Computed values

PET-MAD-S 1.6 (machine-learned potential) gives neutral V_Sn in tetragonal SnGaPt6 (P4/mmm, no. 123) (32-atom supercell, referenced to the pure elements) an E_f of 2.41 eV.
rVV10 predicts that Sb_S in monoclinic PdSeS (P21/c, no. 14) (sublattice concentration 1/8) has a lattice parameter a of 5.877 Å, a b lattice parameter of 5.957 Å, a cell length c of 7.201 Å, an average nearest-neighbor distance at the 3-coordinate dopant site of 2.593 Å and a relative change in volume per atom of -1.675 %.
MACE-MPA-0 (machine-learned potential) gives hexagonal InAlCo2Zr12Sb2 (P-6, no. 174) a K_0 of 108 GPa.
DFT-PBE predicts that a neutral Hf vacancy in C15 HfZn2 (Fd-3m) (24-atom cell) (remark: doubtful: the average over energy may be far from the value at the Fermi level itself, and can even change the other way) has a density of states within about 0.4 eV of the Fermi energy of 0.724 states/eV per atom.